Computed values

| compound | symmetry | case | theory | d_min(Ar-Mo) [Å] | Ar–vacancy distance (vacancy on the nearest ideal Mo site) [Å] |
|---|---|---|---|---|---|
| molybdenum | Im-3m | Ar–vacancy complex, Ar coordinated by 14 Mo | r2SCAN meta-GGA | 2.78 | 0.00 |